First-principles data

Calculations on a surface Ti atom (bonded to 5 N, and to Si of the adsorbate; level with the adsorbate-free surface's top heavy atom) beside intact adsorbed SiH2I2 on bare TiN(100) surface (coverage 0.86 × 10¹⁴ cm⁻²) with r2SCAN ΔSCF on r2SCAN+rVV10 geometries (remark: its lab check passed, but had no case like this; partly dissociated, with a bond stretched by over 18%) yield a Ti 2p3/2 BE shift from the substrate signal of 0.14 eV, a Ti 2p3/2 core-level shift excluding final-state screening, relative to the same line of the substrate of 0.12 eV and a Ti 2p3/2 core-level shift from the substrate line (final-state part only) of 0.02 eV.
Calculations on a surface Ti atom (bonded to 8 Si, and to O of the adsorbate; level with the adsorbate-free surface's top heavy atom; one of 2 alike) beside intact adsorbed EtCOOH on clean C54 TiSi₂(001) surface (coverage 0.64 × 10¹⁴ cm⁻²) with RPBE ΔSCF on r2SCAN+rVV10 geometries (remark: its lab check passed, but had no case like this; the thin slab distorts; the surface is metastable, as it has a lower form; a bond of the surface opens) yield a Ti 2p3/2 BE shift from the substrate signal of 0.51 eV.